Computed values

r²SCAN run on SrNb2O4 in Pbcm, no. 57 finished: electron density-of-states effective mass = 2.60 m0, lightest principal electron mass = 0.87 m0, m*e along the heaviest axis = 1.26 m0, splitting between the lowest and next conduction bands at the conduction band minimum = 0.56 eV, m*_DOS,h = 0.67 m0, mh* along the lightest direction = 0.62 m0
r²SCAN run on La3GaN in R-3c, no. 167 finished: lowest principal value of ρe-ph at 300 K from the r2SCAN functional = 61.99 μΩ·cm, resistivity anisotropy ρ_max/ρ_min (r2SCAN) = 1.07, r2SCAN electron-phonon resistivity at 77 K in the Ziman approximation = 12.69 μΩ·cm, temperature coefficient of resistivity (TCR) due to electron-phonon scattering at 300 K, calculated with r2SCAN = 0.354 % per K, r2SCAN Drude scattering time τ at 300 K = 7.6 fs, r2SCAN plasma frequency = 3.18 eV
r²SCAN run on Na2TiTeO6 in R3, no. 146, temperature: 300 finished: highest principal lattice thermal conductivity (LTC) at 300 K from an r2SCAN phonon BTE calculation = 7.48 W/m-K, lattice thermal conductivity along the least conductive direction at 300 K (r2SCAN) = 2.74 W/m-K, κL,max/κL,min (r2SCAN, 300 K) = 2.7, average LTC at 300 K excluding isotope scattering, from r2SCAN Boltzmann transport calculations = 5.94 W/m-K, mean fractional phonon linewidth ⟨Γ/ω⟩ at T = 300 K from r²SCAN = 1.8 %, ratio of coherence conductivity κc to total lattice thermal conductivity κL at 300 K (BTE with the r2SCAN functional) = 4 %
DD-r2SCANH run on Na2CaSiO4 in P2_13, no. 198 finished: DD-r2SCANH minimum direct gap minus fundamental gap = 0.03 eV
r²SCAN run on La2MgGeO6 in R-3, no. 148 finished: magnetic moment = 0.00 μ_B/atom
r²SCAN run on BaTl4 in C2/m, no. 12 finished: theoretical bandgap energy = 0.00 eV
r²SCAN run on CsNi2Sb2 in C2/m, no. 12 finished: enthalpy of formation = -0.31 eV/atom
r²SCAN run on Hf3ZrO4Se4 in R3, no. 146 finished: enthalpy of formation = -2.62 eV/atom
r²SCAN run on CaMgSn2O6 in R3 finished: theoretical bandgap energy = 3.46 eV
r²SCAN run on Sc2(CN2)3 in C2/m, no. 12 finished: volume = 13.5 A^3/atom
linear response in PBEsol run on AuSb3 in R-3m, no. 166 finished: electron-phonon coupling strength = 0.82
r2SCAN+rVV10 run on LiVO3 in C2/m, no. 12 finished: lowest Γ-point optical vibrational wavenumber = 115 cm-1, highest zone-centre vibrational frequency including the LO shift = 1019 cm-1
r2SCAN+rVV10 run on Na2Zr3H4O5 in R3m, no. 160 finished: minimum optical vibrational frequency = -13 cm-1, highest zone-centre vibrational frequency including the LO shift = 1480 cm-1
PBEsol, Reuss's bound at 300 K run on Ti3NbCN3 in R3m, no. 160 finished: Reuss-averaged bulk modulus at 300 K (PBEsol) = 287 GPa
HSE06 run on Sr2PI in R-3m, no. 166 finished: theoretical Eg (direct) = 2.38 eV
r²SCAN run on TiTaH3 in Pmm2, no. 25 finished: enthalpy of formation = -0.34 eV/atom